Crystal  Space group  Case  Method  Remark  Result
amorphous InGaZnO4 of low density (5.24 g/cm³)  -  Ga atom (neighbours O at 1.82, 1.84 and 1.87 Å; H at 1.61 Å; nearest metal Ga at 3.04 Å; 1.61 Å from the defect) at an O vacancy holding two H (charge 0; as two H on metals; the missing O was bonded to 2 In and 1 Ga; nearest metals Ga at 1.8 Å, In at 2.3 Å, In at 2.4 Å, Ga at 3.2 Å and Ga at 3.4 Å)  HSE06 ΔSCF on r²SCAN geometries  not checked against measurements; a learned potential made the glass  core-level Ga 2p binding-energy shift (relative to its element's mean in the defect-free film) 0.21 eV
wurtzite GaN  P63mc  O on N's site, charge +1, atom: Ga with 3 N at 1.92 Å and 1 O at 2.03 Å, 2.0 Å from the defect  PBEsol ΔSCF on r²SCAN geometries  such values missed their lab check, which had only other elements  core-level Ga 2p binding-energy shift (relative to the perfect crystal) 0.86 eV
beta-Ga2O3  C2/m  S on O's site next to interstitial H, charge +1, on the O site with 3 Ga at 1.84 to 1.94 Å, atom: Ga with 3 O at 1.81 to 1.86 Å and 1 S at 2.19 Å, 2.2 Å from the defect  HSE06 ΔSCF on r²SCAN geometries  such values missed their lab check, which had only other elements  core-level Ga 2p binding-energy shift (relative to the same site in the perfect crystal) 0.42 eV; core-level Ga 2p binding-energy shift (relative to the mean over Ga's sites in the perfect crystal) 0.47 eV
amorphous In-Ga-Zn oxide (In:Ga:Zn = 1:3:2)  -  Ga atom (neighbours O at 1.81, 1.82, 1.87 and 1.91 Å; nearest metal Zn at 3.08 Å; 2.39 Å from the defect) at interstitial H (charge +1; as a hydroxyl; nearest metals Ga at 2.4 Å, Zn at 2.5 Å, Ga at 2.9 Å, In at 3.0 Å and In at 3.0 Å)  HSE06 ΔSCF on r²SCAN geometries  not checked against measurements; a learned potential made the glass; without the cell's charged background, about 0.2 eV higher per unit of positive charge  core-level Ga 2p binding-energy shift (relative to its element's mean in the defect-free film) 0.54 eV
amorphous indium gallium zinc oxide with an atomic ratio of In:Ga:Zn = 2:1:2  -  Ga atom (neighbours O at 1.81, 1.84 and 1.84 Å; H at 1.65 Å; nearest metal Zn at 3.12 Å; 1.65 Å from the defect) at an O vacancy holding one H (charge -1; as H on metal; the missing O was bonded to 1 In, 1 Ga and 1 Zn; nearest metals Ga at 1.8 Å, Zn at 2.0 Å, In at 2.5 Å, Zn at 3.0 Å and Zn at 3.3 Å)  LAK ΔSCF on r²SCAN geometries  not checked against measurements; a learned potential made the glass; it may ionize in a larger cell; metals trap two of the electrons, and in HSE06 such forms are almost never as stable as charge +1; includes a lasting rearrangement of the glass; without the cell's charged background, about 0.2 eV higher per unit of positive charge  core-level Ga 2p binding-energy shift (relative to its element's mean in the defect-free film) 0.08 eV
amorphous indium gallium zinc oxide with an atomic ratio of In:Ga:Zn = 5:1:3  -  Ga atom (neighbours O at 1.81, 1.83, 1.83 and 1.92 Å; nearest metal Zn at 3.24 Å; 2.41 Å from the defect) at interstitial H (charge +1; as a hydroxyl; nearest metals Zn at 2.2 Å, Ga at 2.4 Å, In at 2.5 Å, In at 2.8 Å and In at 2.9 Å)  LAK ΔSCF on r²SCAN geometries  not checked against measurements; a learned potential made the glass; without the cell's charged background, about 0.2 eV higher per unit of positive charge  core-level Ga 2p binding-energy shift (relative to its element's mean in the defect-free film) -0.07 eV
amorphous In-Ga-Zn oxide (In:Ga:Zn = 1:1:2)  -  Ga atom (neighbours O at 1.82, 1.85 and 1.89 Å; H at 1.56 Å; nearest metal Ga at 2.97 Å; 1.56 Å from the defect) at interstitial H (charge -1; as H on metal; nearest metals Ga at 1.6 Å, Zn at 2.1 Å, Ga at 2.6 Å, Zn at 2.7 Å and Ga at 3.1 Å)  HSE06 ΔSCF on r²SCAN geometries  not checked against measurements; a learned potential made the glass; usually not the lowest form at this charge; without the cell's charged background, about 0.2 eV higher per unit of positive charge  core-level Ga 2p binding-energy shift (relative to its element's mean in the defect-free film) -0.24 eV
amorphous indium gallium zinc oxide with an atomic ratio of In:Ga:Zn = 4:2:3  -  metal with a share of the trapped electrons at an O vacancy (charge 0)  LAK ΔSCF on r²SCAN geometries  not checked against measurements; a learned potential made the glass; some sites may ionize in a larger cell  core-level Ga 2p binding-energy shift (relative to its element's mean in the defect-free film, mean over 9 sites where that is Ga) -0.31 eV; core-level Ga 2p binding-energy shift (relative to its element's mean in the defect-free film, lowest of 9 sites where that is Ga) -0.60 eV; core-level Ga 2p binding-energy shift (relative to its element's mean in the defect-free film, highest of 9 sites where that is Ga) -0.07 eV; scatter (1σ) of the core-level Ga 2p binding-energy shift (over 9 sites where that is Ga) 0.20 eV
a-Ga-Zn-O (cation ratio Ga:Zn = 5:1)  -  Ga atom (with a share of the trapped electrons; neighbours O at 1.84, 1.87 and 1.87 Å; nearest metal Ga at 2.44 Å; 1.49 Å from the defect) at an O vacancy (charge 0; the missing O was bonded to 3 Ga; nearest metals Ga at 1.5 Å, Ga at 1.6 Å, Ga at 2.2 Å, Ga at 3.4 Å and Ga at 3.7 Å)  LAK ΔSCF on r²SCAN geometries  not checked against measurements; a learned potential made the glass  core-level Ga 2p binding-energy shift (relative to its element's mean in the defect-free film) -0.48 eV